- 2H-stacked WSe2 (P63/mmc) in which tantalum substitutes for 2% of the tungsten atoms (impurity density 3.2×10²⁰ cm⁻³), bulk layered crystal, periodic array of neutral dopants, at the undoped r2SCAN+rVV10 lattice, site symmetry -6m2: r²SCAN+rVV10 (remark: not checked against measurements) mean radius R1 of the first coordination shell of Ta 2.566 Å, magnitude of the Ta off-centring from the lattice site 0.00 Å, avg. NN bond length of the replaced host atom (undoped) 2.533 Å